Calculated properties

According to GGA-PBEsol, MgBe5S2Te4 in P3m1 (remark: doubtful) has a static relative permittivity of 9.6.
At the PET-OMat-S+D3(BJ) (machine-learned potential) level, AlInGa4P2As4 in C222 shows a bulk modulus of 69 GPa.
At the PET-OMat-S+D3(BJ) (machine-learned potential) level, Al3PAs2 in P3m1 ((0001) in-plane biaxial strain of +2.4%) shows an E_strained − E_unstrained of 12.82 meV per atom and an average of the two in-plane principal stresses (tension taken as positive) of 3.808 GPa.
According to LDA, Mn2Pb3Se2Te3 in R3m (remark: not the ground state; doubtful: it includes the strain energy of another functional's geometry) has a formation energy per atom of -0.12 eV atom⁻¹.
At the GGA-PBEsol level, Co2Al2Si in P-3m1 shows a near-Fermi-level density of states (DOS, window half-width ≈ 0.2 eV) of 0.610 states/eV per atom, a Hill-averaged shear modulus G_H of 100.3 GPa, an isotropic Young's modulus in the Voigt–Reuss–Hill (VRH) scheme of 252.0 GPa, an elastic stiffness c11 of 302.5 GPa, an elastic stiffness c12 of 136.7 GPa and an elastic stiffness c13 of 91.08 GPa.
According to r²SCAN, SnGeS4 in I-4 has a static relative permittivity of 8.3.
According to sX-LDA, ZnAsS3 in C2/m (on the lattice of ZnPS3) has a computed direct band gap of 2.438 eV.
According to r²SCAN, Rb2O in P-3m1 (remark: doubtful: it includes the strain energy of another functional's geometry) has an energy relative to the Fm-3m phase of 46.40 meV per atom.
At the GGA-PBEsol level, tantalum trialuminide (TaAl3) in P4/mmm shows a Debye characteristic temperature from elastic data of 339.9 K.
According to r²SCAN, Bi2ScAlO6 in R3 (+1.5% biaxial strain parallel to (0001), zero out-of-plane strain) has a mean distance to the closest neighbouring atom of 2.016 Å, a shortest Al–X distance (X in the first shell) of 1.904 Å and a maximum first-shell bond length around aluminum of 1.998 Å.
According to HSE03+SOC, CaScRh2 in P4/mmm (using the CaYRh2 cell parameters) (remark: doubtful) has a near-Fermi-level density of states (DOS, window half-width ≈ 0.2 eV) of 0.374 states/eV per atom and a ⟨v_F⟩ of 6.043 10⁵ m/s.
According to r²SCAN, Ca3Cu2 in P-3m1 has a ρλ along the c-axis of 12.69 10⁻¹⁶ Ω m².
According to mBJ, Mg5Se3Te2 in Imm2 has a computed band-gap energy of 3.05 eV.
According to HSE, SnPtO4 in I4_1md has a volume of 11.4 Å3/atom.
According to HSE, YScGa2N4 in P4/mmm (on the lattice of YScIn2N4) has a computed band-gap energy of 0.00 eV.
According to vdW-DF2, Ag2Si in P4/nmm has a formation energy per atom of 0.40 eV atom⁻¹.